Simulation summary

crystal	symmetry	functional	remark	formation energy per atom [eV per atom]
Ti₄Co₅Ni	No. 123	r2SCAN+rVV10	doubtful: it includes the strain energy of another functional's geometry	-0.3
Zr₄CN₃	No. 65	TPSS	doubtful: it includes the strain energy of another functional's geometry	-1.7
KEu₂GaP₂	No. 72	PBE+U	-	-0.5
WReS₂Se₂	No. 187	r2SCAN+D3(BJ)	-	-0.5
CsLiMn₃O₆	No. 5	DFT (PBEsol)	-	-1.7
In5P4As	R3m	DFT (LDA)	-	-0.2
Pb₃ZrTi₂O₉	No. 65	SevenNet-0+D3(BJ) (machine-learned potential)	-	-2.4
Sr₂HfZrO₆	No. 25	MACE-MPA-0 (machine-learned potential)	-	-3.4
InGaO₃	No. 155	DFT (PBE)	doubtful: it includes the strain energy of another functional's geometry	-1.6
CdSn₅O₆	No. 99	PBE+D3(BJ)	-	-1.2
PbAl₂SnO₆	No. 121	DFT (PBEsol)	-	-2.1
In₂Cu₃Sn₂	No. 12	PET-OMat-S (machine-learned potential)	doubtful	0.1
RhCu	P-6m2	DFT (r2SCAN)	-	0.1
SnWTe4	P-6m2	revTPSS	doubtful: it includes the strain energy of another functional's geometry	0.0
Bi₂Sb₂Se₃Te₃	No. 12	DFT (LDA)	-	-0.2
MgPb₅Se₃Te₃	No. 156	PBE+D3(BJ)	-	-0.4